{"compound": "Sc2AlN3", "space_group": "C2/m", "system": "+2.25% shear strain between [010] and [100]", "method": "PBEsol", "remark": "without LO-TO splitting", "highest phonon wavenumber at q = 0 (without LO–TO splitting) [cm^-1]": 738}
{"compound": "ScZrIr2", "space_group": "P4/mmm, No. 123", "method": "HSE06", "remark": "without LO-TO splitting", "highest phonon wavenumber at q = 0 (without LO–TO splitting) [cm^-1]": 306}